Calculated properties

compound & space group & system & functional & remark & classical capture barrier from the configuration-coordinate curves (electron capture at charge +1) [eV] & Marcus capture barrier (electron capture at charge +1) [eV] \\
\hline
monoclinic HfO2 & P21/c & interstitial B, net spin 0 μB at charge +1 and 1 μB at charge 0 & DD-r2SCAN & one charge is never the lowest (negative U); from an extrapolated curve; such barriers missed their lab check, and real ones can be far lower & 0.00 & 0.01 \\